OFR2 gives Bi substituting for Te (site 4 of 6) in BeHg2Te3 (space group P3m1) (1 in 24) (remark: doubtful: the moment doesn't fit the electron count, so bands are partly filled on this k-mesh) a total spin moment per cell of 0.729 Bohr magnetons and a largest local spin magnetic moment μ_spin of 0.124 Bohr magnetons.